Simulation summary

crystal & symmetry & method & formation enthalpy [eV per atom] \\
\hline
Ga$_{4}$PSb$_{3}$ & P$\bar{4}$3m & rMS-RPBEl & -0.15 \\